reactant complex of the gas-phase protolysis Ti(CH3CH(CH3)O)4 + HCl → Ti(CH3CH(CH3)O)3Cl + CH3CH(CH3)OH, calculated as a singlet by ωB97X-D3(BJ) → Ti–O distance (bond broken in the reaction) 1.85 Å, Mayer bond order (MBO) of the Ti–O bond cleaved during the reaction 0.78, H–Cl distance (bond broken in the reaction) 1.33 Å, Mayer bond order (MBO) of the H–Cl bond cleaved during the reaction 0.87, separation of the titanium and chlorine atoms between which the reaction forms a bond 4.13 Å, Mayer bond order of the Ti–Cl bond formed in the reaction 0.04
first transition state in the aqueous cleavage of the Ti-O bond of TiF3-OSi(OH)3 (a cluster model of a silicate of Ti) by HF, 3 further explicit waters, etchant at 1 mol/L, a path on which the metal first binds the new group; at this point: Ti-F forms and H transfer by B3LYP-D4/C-PCM → r(Ti–O_leaving) 1.812 Å, magnitude of the imaginary wavenumber 82 cm^-1, bond-forming Ti–F distance 2.946 Å, ∠(incoming group···central atom–leaving group) 73 °
the gas-phase protolysis Ti(OH)2Cl2 + H2O → Ti(OH)3Cl + HCl by ωB97X-D3(BJ) → Ti-O bond length in the first product (bond formed by the reaction) 1.78 Å, Mayer bond order of the first product's new titanium–oxygen bond 1.10, Hirshfeld partial charge on the Ti atom of the first product 0.64 e, newly formed H–Cl bond distance in product 2 1.28 Å, Mayer bond order (MBO) of the newly formed H–Cl bond in the second product 0.99